Calculations on Ti(CH3CH(CH2)CH3)(CH3)Cl2* + H* → Ti(CH3)Cl2* + CH3CH(CH3)CH3* on the Al-terminated Al3Ti(110) surface with harmonic transition-state theory on rev-vdW-DF2 (remark: this method missed its lab check on barriers) yield a log10 of the forward rate constant in s⁻¹ at 200 °C, per site at unit coverages of 4.1, a log10 of the forward rate constant in s⁻¹ at 300 °C, per site at unit coverages of 5.8, a log10 of the forward rate constant in s⁻¹ at 400 °C, per site at unit coverages of 6.9 and a log₁₀(k_−1/s⁻¹), reverse step, per site with θ = 1 for each reacting adsorbate, T = 300 °C of 1.7. Calculations on the dissociation of adsorbed SiBrN(CH3)2 to adsorbed N(CH3)2 and SiBr on Si-terminated TiSi(210) (lattice constants b < c < a) with harmonic transition-state theory on optB88-vdW//rev-vdW-DF2 (remark: the same calculation in rev-vdW-DF2 missed its lab check on barriers) yield a log10 of the forward rate coefficient in s⁻¹ at 200 °C of 5.2, a log10 of the forward rate coefficient in s⁻¹ at 300 °C of 6.7, a log10 of the forward rate coefficient in s⁻¹ at 400 °C of 7.8 and a log₁₀(k_−1/s⁻¹), reverse step, per site with θ = 1 for each reacting adsorbate, T = 300 °C of 11.1. With harmonic transition-state theory on optB88-vdW//rev-vdW-DF2, we obtain for the reaction Ru(CH2C(CH)CH2)(CO)3* → Ru(CO)3* + CH2C(CH)CH2* on Ru/Si-terminated CsCl-type RuSi(110) (remark: the same calculation in rev-vdW-DF2 missed its lab check on barriers) a log10 of the forward rate coefficient in s⁻¹ at 200 °C of 2.8, a log10 of the forward rate coefficient in s⁻¹ at 300 °C of 4.5, a log10 of the forward rate coefficient in s⁻¹ at 400 °C of 5.8 and a log₁₀(k_−1/s⁻¹), reverse step, per site with θ = 1 for each reacting adsorbate, T = 300 °C of 4.3. With harmonic transition-state theory on r2SCAN+rVV10//rev-vdW-DF2, we obtain for BHI* dissociation to BI* + H* at the (110) surface of molybdenum (remark: the same calculation in rev-vdW-DF2 missed its lab check on barriers; the barrier may be far too high, as the path may not begin at the reactant's lowest pose; only an estimate, as no saddle converged) a log10 of the forward rate coefficient in s⁻¹ at 200 °C of 10.0, a log10 of the forward rate coefficient in s⁻¹ at 300 °C of 10.5, a log10 of the forward rate coefficient in s⁻¹ at 400 °C of 10.9 and a log₁₀(k_−1/s⁻¹), reverse step, per site with θ = 1 for each reacting adsorbate, T = 300 °C of 9.1. Calculations on the reaction CH3CH(C)NCHCNCCH2* + O* → CH3CH(C)NCHCNCCH* + OH* on the Ni(111) surface with harmonic transition-state theory on RPBE//rev-vdW-DF2 yield a log10 of the forward rate constant in s⁻¹ at 200 °C, per site at unit coverages of 4.2, a log10 of the forward rate constant in s⁻¹ at 300 °C, per site at unit coverages of 5.9, a log10 of the forward rate constant in s⁻¹ at 400 °C, per site at unit coverages of 7.0 and a log₁₀(k_−1/s⁻¹), reverse step, per site with θ = 1 for each reacting adsorbate, T = 300 °C of 5.4. Calculations on N2H4* dissociation to NH2NH* + H* at the (10-15) surface of ruthenium with harmonic transition-state theory on RPBE//rev-vdW-DF2 yield a log10 of the forward rate coefficient in s⁻¹ at 200 °C of 6.7, a log10 of the forward rate coefficient in s⁻¹ at 300 °C of 7.8, a log10 of the forward rate coefficient in s⁻¹ at 400 °C of 8.6, a log₁₀(k_−1/s⁻¹), reverse step, per site with θ = 1 for each reacting adsorbate, T = 300 °C of 3.6 and a log10 of the probability of reaction per surface impingement from the gas at 300 °C of -0.1. With harmonic transition-state theory on optB88-vdW//rev-vdW-DF2, we obtain for the reaction Ta((CH3)3CN)(N(CH3)2)* → Ta(N(CH3)2)* + (CH3)3CN* on Si-terminated TaSi2(10-12) (remark: the same calculation in rev-vdW-DF2 missed its lab check on barriers) a log10 of the forward rate coefficient in s⁻¹ at 200 °C of -3.5, a log10 of the forward rate coefficient in s⁻¹ at 300 °C of -0.6, a log10 of the forward rate coefficient in s⁻¹ at 400 °C of 1.4 and a log₁₀(k_−1/s⁻¹), reverse step, per site with θ = 1 for each reacting adsorbate, T = 300 °C of 2.6. Calculations on the reaction BO* → B* + O* on Al-terminated RuAl(100) with harmonic transition-state theory on RPBE//rev-vdW-DF2 yield a log10 of the forward rate coefficient in s⁻¹ at 200 °C of -7.6, a log10 of the forward rate coefficient in s⁻¹ at 300 °C of -4.1, a log10 of the forward rate coefficient in s⁻¹ at 400 °C of -1.6 and a log₁₀(k_−1/s⁻¹), reverse step, per site with θ = 1 for each reacting adsorbate, T = 300 °C of 7.2. Calculations on the reaction SiF* → F* + Si* on Si-terminated CoSi2(111) with harmonic transition-state theory on RPBE//rev-vdW-DF2 (remark: the saddle has no imaginary mode on a rigid slab) yield a log10 of the forward rate coefficient in s⁻¹ at 200 °C of 0.8, a log10 of the forward rate coefficient in s⁻¹ at 300 °C of 2.9, a log10 of the forward rate coefficient in s⁻¹ at 400 °C of 4.4 and a log₁₀(k_−1/s⁻¹), reverse step, per site with θ = 1 for each reacting adsorbate, T = 300 °C of 6.5. With harmonic transition-state theory on optB88-vdW//rev-vdW-DF2, we obtain for the elementary step Ti(NH2)(HF)F3* → Ti(NH2)F3* + HF* on TiN(100) with mixed N/Ti termination (remark: the same calculation in rev-vdW-DF2 missed its lab check on barriers; freeing the products takes more than this barrier; a reactant or product has no intact minimum) a log10 of the forward rate coefficient in s⁻¹ at 200 °C of 10.8, a log10 of the forward rate coefficient in s⁻¹ at 300 °C of 11.2 and a log10 of the forward rate coefficient in s⁻¹ at 400 °C of 11.4. With harmonic transition-state theory on rev-vdW-DF2, we obtain for the reaction MoCl* → Mo* + Cl* on Si-terminated tetragonal MoSi2(112) precovered with 7.3 Si per nm² (in-plane cell area 1.24 nm²) (remark: this method missed its lab check on clean surfaces' barriers; the surface itself rearranges; the layer rearranges into a higher form than its reference, and a lower one may exist; the saddle has no imaginary mode on a rigid slab; the search may have missed a lower arrangement of the layer) a log10 of the forward rate coefficient in s⁻¹ at 200 °C of 9.2, a log10 of the forward rate coefficient in s⁻¹ at 300 °C of 9.7 and a log10 of the forward rate coefficient in s⁻¹ at 400 °C of 10.1. Calculations on the reaction CH3CH2NHCH3* → CH3CHNHCH3* + H* on Rh(111) with harmonic transition-state theory on optB88-vdW//rev-vdW-DF2 (remark: the same calculation in rev-vdW-DF2 missed its lab check on barriers) yield a log10 of the forward rate coefficient in s⁻¹ at 200 °C of 6.1, a log10 of the forward rate coefficient in s⁻¹ at 300 °C of 7.3, a log10 of the forward rate coefficient in s⁻¹ at 400 °C of 8.1, a log₁₀(k_−1/s⁻¹), reverse step, per site with θ = 1 for each reacting adsorbate, T = 300 °C of 5.5 and a log10 of the probability of reaction per surface impingement from the gas at 300 °C of 0.0. With harmonic transition-state theory on r2SCAN+rVV10//rev-vdW-DF2, we obtain for the reaction Ti(N(CH3)2)2* → Ti(N(CH3)2)* + N(CH3)2* on Si/Ti-terminated C54-TiSi2(131) (axes a < b < c) (remark: the same calculation in rev-vdW-DF2 missed its lab check on barriers) a log10 of the forward rate coefficient in s⁻¹ at 200 °C of -7.6, a log10 of the forward rate coefficient in s⁻¹ at 300 °C of -4.0, a log10 of the forward rate coefficient in s⁻¹ at 400 °C of -1.5 and a log₁₀(k_−1/s⁻¹), reverse step, per site with θ = 1 for each reacting adsorbate, T = 300 °C of 5.8. Calculations on CH3CH2CH2* dissociation to CH3CH2CH* + H* at the (0001) surface of cobalt with harmonic transition-state theory on rev-vdW-DF2 (remark: this method missed its lab check on barriers) yield a log10 of the forward rate coefficient in s⁻¹ at 200 °C of 9.3, a log10 of the forward rate coefficient in s⁻¹ at 300 °C of 10.0, a log10 of the forward rate coefficient in s⁻¹ at 400 °C of 10.6 and a log₁₀(k_−1/s⁻¹), reverse step, per site with θ = 1 for each reacting adsorbate, T = 300 °C of 7.6. Calculations on the reaction CH2CCH* → CHCCH* + H* on Cu(111) with harmonic transition-state theory on r2SCAN+rVV10//rev-vdW-DF2 (remark: the same calculation in rev-vdW-DF2 missed its lab check on barriers) yield a log10 of the forward rate coefficient in s⁻¹ at 200 °C of 0.0, a log10 of the forward rate coefficient in s⁻¹ at 300 °C of 2.3, a log10 of the forward rate coefficient in s⁻¹ at 400 °C of 3.9 and a log₁₀(k_−1/s⁻¹), reverse step, per site with θ = 1 for each reacting adsorbate, T = 300 °C of 5.9. Calculations on the reaction CH3CH* → CH3C* + H* on Al-terminated γ-TiAl(110) with harmonic transition-state theory on RPBE//rev-vdW-DF2 yield a log10 of the forward rate coefficient in s⁻¹ at 200 °C of 9.8, a log10 of the forward rate coefficient in s⁻¹ at 300 °C of 10.5, a log10 of the forward rate coefficient in s⁻¹ at 400 °C of 10.9 and a log₁₀(k_−1/s⁻¹), reverse step, per site with θ = 1 for each reacting adsorbate, T = 300 °C of 6.1. With harmonic transition-state theory on optB88-vdW//rev-vdW-DF2, we obtain for CCN* dissociation to C2* + N* at the (111) surface of iridium (remark: the same calculation in rev-vdW-DF2 missed its lab check on barriers) a log10 of the forward rate coefficient in s⁻¹ at 200 °C of -14.3, a log10 of the forward rate coefficient in s⁻¹ at 300 °C of -9.7, a log10 of the forward rate coefficient in s⁻¹ at 400 °C of -6.4 and a log₁₀(k_−1/s⁻¹), reverse step, per site with θ = 1 for each reacting adsorbate, T = 300 °C of -2.0. With harmonic transition-state theory on r2SCAN+rVV10//rev-vdW-DF2, we obtain for CH3C(CH2)CH2(a) → CH3C(CH)CH2(a) + H(a) on the Al-terminated (110) face of Al3Ta (remark: the same calculation in rev-vdW-DF2 missed its lab check on barriers) a log10 of the forward rate coefficient in s⁻¹ at 200 °C of -1.2, a log10 of the forward rate coefficient in s⁻¹ at 300 °C of 1.3 and a log10 of the forward rate coefficient in s⁻¹ at 400 °C of 3.1. Calculations on the reaction Mo(N(CH3)2)N* → Mo(N(CH3)2)* + N* on Mo/N-terminated β-Mo2N(001) with harmonic transition-state theory on r2SCAN+rVV10//rev-vdW-DF2 (remark: the same calculation in rev-vdW-DF2 missed its lab check on barriers) yield a log10 of the forward rate coefficient in s⁻¹ at 200 °C of -0.9, a log10 of the forward rate coefficient in s⁻¹ at 300 °C of 1.5, a log10 of the forward rate coefficient in s⁻¹ at 400 °C of 3.2 and a log₁₀(k_−1/s⁻¹), reverse step, per site with θ = 1 for each reacting adsorbate, T = 300 °C of 6.8. Calculations on the dissociation of Sc(CH3C(CH2)CH3)Br2* into ScBr2* and CH3C(CH2)CH3* on Al/Sc-terminated Al3Sc(111) with harmonic transition-state theory on r2SCAN+rVV10//rev-vdW-DF2 (remark: the same calculation in rev-vdW-DF2 missed its lab check on barriers) yield a log10 of the forward rate coefficient in s⁻¹ at 200 °C of 3.4, a log10 of the forward rate coefficient in s⁻¹ at 300 °C of 4.9, a log10 of the forward rate coefficient in s⁻¹ at 400 °C of 5.9 and a log₁₀(k_−1/s⁻¹), reverse step, per site with θ = 1 for each reacting adsorbate, T = 300 °C of 8.5. Calculations on the elementary step SiH3SiH* → SiH3* + SiH* on NiSi(111) with mixed Ni/Si termination with harmonic transition-state theory on RPBE//rev-vdW-DF2 (remark: the surface itself rearranges) yield a log10 of the forward rate coefficient in s⁻¹ at 200 °C of 8.5, a log10 of the forward rate coefficient in s⁻¹ at 300 °C of 9.2, a log10 of the forward rate coefficient in s⁻¹ at 400 °C of 9.6 and a log₁₀(k_−1/s⁻¹), reverse step, per site with θ = 1 for each reacting adsorbate, T = 300 °C of 0.7. Calculations on the reaction AlF* → Al* + F* on the Al/Ni-terminated NiAl(110) surface with harmonic transition-state theory on r2SCAN+rVV10//rev-vdW-DF2 (remark: the same calculation in rev-vdW-DF2 missed its lab check on barriers) yield a log10 of the forward rate coefficient in s⁻¹ at 200 °C of -4.4, a log10 of the forward rate coefficient in s⁻¹ at 300 °C of -1.4, a log10 of the forward rate coefficient in s⁻¹ at 400 °C of 0.7, a log₁₀(k_−1/s⁻¹), reverse step, per site with θ = 1 for each reacting adsorbate, T = 300 °C of 11.8 and a log10 of the probability of reaction per surface impingement from the gas at 300 °C of 0.0. Calculations on the reaction SiI* → I* + Si* on Co/Si-terminated CoSi(100) with harmonic transition-state theory on RPBE//rev-vdW-DF2 yield a log10 of the forward rate coefficient in s⁻¹ at 200 °C of 10.6, a log10 of the forward rate coefficient in s⁻¹ at 300 °C of 10.9, a log10 of the forward rate coefficient in s⁻¹ at 400 °C of 11.1 and a log₁₀(k_−1/s⁻¹), reverse step, per site with θ = 1 for each reacting adsorbate, T = 300 °C of 11.6. Calculations on the reaction HCHO* → HCO* + H* on Si-terminated IrSi(011) (axes b < a < c) with harmonic transition-state theory on RPBE//rev-vdW-DF2 yield a log10 of the forward rate coefficient in s⁻¹ at 200 °C of 6.7, a log10 of the forward rate coefficient in s⁻¹ at 300 °C of 7.8, a log10 of the forward rate coefficient in s⁻¹ at 400 °C of 8.6, a log₁₀(k_−1/s⁻¹), reverse step, per site with θ = 1 for each reacting adsorbate, T = 300 °C of 8.1 and a log10 of the probability of reaction per surface impingement from the gas at 300 °C of -0.3. With harmonic transition-state theory on RPBE//rev-vdW-DF2, we obtain for the reaction SiBrI2* → SiBrI* + I* on Si-terminated tetragonal WSi2(112) a log10 of the forward rate coefficient in s⁻¹ at 200 °C of 11.9, a log10 of the forward rate coefficient in s⁻¹ at 300 °C of 12.0, a log10 of the forward rate coefficient in s⁻¹ at 400 °C of 12.0 and a log₁₀(k_−1/s⁻¹), reverse step, per site with θ = 1 for each reacting adsorbate, T = 300 °C of 6.1. With harmonic transition-state theory on optB88-vdW//rev-vdW-DF2, we obtain for CH2CHCH(a) → CHCHCH(a) + H(a) on the Si-terminated (111) face of NiSi2 (remark: the same calculation in rev-vdW-DF2 missed its lab check on barriers) a log10 of the forward rate coefficient in s⁻¹ at 200 °C of 1.0, a log10 of the forward rate coefficient in s⁻¹ at 300 °C of 3.1, a log10 of the forward rate coefficient in s⁻¹ at 400 °C of 4.5 and a log₁₀(k_−1/s⁻¹), reverse step, per site with θ = 1 for each reacting adsorbate, T = 300 °C of 5.4. With harmonic transition-state theory on RPBE//rev-vdW-DF2, we obtain for the CHNH* → HCN* + H* step on the Si-terminated PtSi(011) slab (axes b < a < c) a log10 of the forward rate coefficient in s⁻¹ at 200 °C of 3.4, a log10 of the forward rate coefficient in s⁻¹ at 300 °C of 5.3, a log10 of the forward rate coefficient in s⁻¹ at 400 °C of 6.7 and a log₁₀(k_−1/s⁻¹), reverse step, per site with θ = 1 for each reacting adsorbate, T = 300 °C of 2.2. With harmonic transition-state theory on optB88-vdW//rev-vdW-DF2, we obtain for the reaction cyclo[C(CH2CH3)CH2CH2CHCH]* → EtCpH* + H* on Al/Ir-terminated IrAl(110) (EtCpH: 1-ethylcyclopentadiene) (remark: the same calculation in rev-vdW-DF2 missed its lab check on barriers; the barrier may be too low, as DFT didn't follow the whole path) a log10 of the forward rate coefficient in s⁻¹ at 200 °C of 6.1, a log10 of the forward rate coefficient in s⁻¹ at 300 °C of 7.3, a log10 of the forward rate coefficient in s⁻¹ at 400 °C of 8.2 and a log₁₀(k_−1/s⁻¹), reverse step, per site with θ = 1 for each reacting adsorbate, T = 300 °C of 1.3.